Calculations on the reaction Si-O + HBr → Si-Br + H-O of one molecule with one Si-O bond in non-crystalline HfSiO4 (single representative site, bond length 1.63 Å, bond angle 137° at the leaving O, nearest neighbors 4 O for the attacked Si and 1 Si and 1 Hf for the leaving O) with r2SCAN+rVV10 (remark: this method missed its lab check on reaction energies; a learned potential made the glass; other bonds change too; the search is unsure in glasses with a metal; the molecule splits at another bond first) yield an overall reaction energy from the free gas molecule and guest-free glass to the product (negative if downhill) of 0.82 eV.
Calculations on B hopping between interstitial positions in AlV2C (P6_3/mmc) (rate-limiting transition state for 3D diffusion, B with 2 C and 2 V neighbors) with DFT-r2SCAN (remark: rough, from a coarse k-mesh) yield a relaxation volume ΔV_rel of 9.5 Å3.
Calculations on the complex formed by Zr on the Si site and Zr on the Si site (Zr_Si–Zr_Si) in α-quartz SiO2 (P3_221) (charge +1, spin 1/2, about C1 symmetry, nucleus: Zr with 4 O at 1.91 to 2.10 Å, part of the defect, 2.1 Å from the atom with the most spin) with DFT-HSE06 yield a ∫(ρ↑ − ρ↓) dV over the atom's Voronoi cell of -0.004 electrons, an integrated s spin density inside the atomic PAW sphere of -0.002 electrons, a N_p↑ − N_p↓ in the atom's PAW sphere of 0.002 electrons, a d-projected spin magnetization within the atom's PAW sphere of -0.009 electrons and a N_f↑ − N_f↓ in the atom's PAW sphere of 0.001 electrons.
Calculations on interstitial H next to interstitial O in beta-Ga2O3 (C2/m) (net spin 0 μB at charge +1 and 1 μB at charge 0) with DFT-r2SCAN (remark: one charge is never the lowest (negative U); this method missed its lab check) yield an E(+1/0) - E_VBM of 2.00 eV and a donor ionization energy (+1/0) of 1.02 eV.